Simulation summary

amorphous TiSi2O6, reaction Ti-O + NH3 → Ti-NH2 + H-O of one molecule with one Ti-O bond, at one 1.93 Å bond picked as typical, with the attacked Ti bonded to 5 O, and the leaving O to 3 Ti at angles of 92° and 128° to the bond by transition-state theory on r²SCAN+rVV10 (remark: not checked against measurements; a learned potential made the glass; other bonds change too; the search is unsure in glasses with a metal; no tunnelling or back reaction) => log10 of the rate per bond in s⁻¹ (in equilibrium with the gas at 1 bar, 400 °C) -3.3, log10 of the rate per bond in s⁻¹ (in equilibrium with the gas at 1 bar, 900 °C) 1.0